DFT results

At the HSE06 level, Ni at a substitutional site in diamond cubic silicon (charge +1, spin 1/2, about C3v symmetry, nucleus: Si with 4 Si at 2.35 to 2.37 Å, 5.99 Å from the atom with the most spin, mean of 3 alike) (remark: sensitive to the k-mesh; the isotropic part lacks core polarization) shows a weakest principal silicon-29 hyperfine coupling of -3.31 MHz, an intermediate-magnitude principal value of the ²⁹Si hyperfine tensor of -3.65 MHz and a largest-magnitude principal value of the ²⁹Si hyperfine tensor of -7.95 MHz.